Simulation summary

r2SCAN+rVV10 gives a Pca2_1 HfO2 (111) slab in vacuum (2 cation layers) (uncapped film with its in-plane lattice relaxed, polar direction c, areas of the unrelaxed cut, sides named by that cut's polarization) (remark: not checked against measurements; the film left that phase as it relaxed, and what it became depends on the search; the k-mesh can miss a band edge) an ionisation energy of the positively polarised face of 7.54 eV, an IP (P⁻ surface) of 7.54 eV, a P+ surface electron affinity of 2.60 eV, an electron affinity of the negative polar surface of 2.60 eV and a calculated band gap (counting any surface states) of 4.94 eV.
one-shot HSE06 on r2SCAN+rVV10 orbitals and geometries predicts that a free-standing (112) film of 8 cation layers cut from tetragonal (P42/nmc) Hf0.5Zr0.5O2 (indexed on a 3.6 × 3.6 × 5.2 Å cell, Hf and Zr in alternate planes, with 3 × (O replaced by NH) on each face per 37 Å² cell) (remark: this method missed its lab check; sensitive to the arrangement of H; the k-mesh can miss a band edge) has an IE from the bulk valence band edge (two-face mean) of 6.28 eV.
one-shot HSE06 on r2SCAN+rVV10 orbitals and geometries gives a Pca2_1 ZrO2 (001) slab in vacuum (8 cation layers) (c as the polar axis, 1×2 slab, 1 O²⁻ removed from the negative side and placed on the positive side in each 53 Å² cell) (remark: this method missed its lab check; the k-mesh can miss a band edge) a depth of the bulk valence band maximum below the vacuum level of the positive polar face of 8.47 eV and an ionization energy from the bulk VBM at the negative polar surface of 8.61 eV.
r2SCAN+rVV10 predicts that the 3-cation-layer unsupported (001) slab of anatase TiO2 (space group I41/amd) (nothing adsorbed on either face) (remark: not checked against measurements; the k-mesh can miss a band edge) has an ionisation energy I (mean of top and bottom faces) of 6.83 eV, a mean electron affinity of the two faces of 4.30 eV and a calculated band gap (counting any surface states) of 2.54 eV.